Within transition-state theory on rev-vdW-DF2//r2SCAN+rVV10, the reaction [C2H2N3]H* + Ru(EtCp)2 → [C2H2N3]Ru(EtCp)* + EtCpH (Ru(EtCp)2 = bis(ethylcyclopentadienyl)ruthenium) at a full inhibitor layer of 1,2,4-triazole (bound by triazole → C2H3N3*; 3.8 per nm²), less one molecule per cell, on pristine Ru(0001) (lateral cell area 1.57 nm², under 10 Pa of gas) (remark: not checked against measurements; an unconfirmed saddle; with estimated vibrations) is found to have a log10(k/s⁻¹) from the adsorbed state at 250 °C of -8.2.